Computed values

Crystal & Symmetry & System & Theory & Remark & Result \\
\hline
GeSi7 & Pm & - & PET-OMat-S (machine-learned potential) & - & ΘD (elastic) 563.9 K \\
SnTiSr2O6 & Fm-3m & biaxially strained by +2% in the (001) plane & PBEsol & - & me* 2.40 m_0 \\
Os2Zr & P63/mmc & at 4.5 GPa & r2SCAN & - & ΔV/V -1.525 % \\
NaLiC2 & C2/c & - & PET-OMat-S (machine-learned potential) & without LO-TO splitting & top zone-centre optical mode 1873 cm-1 \\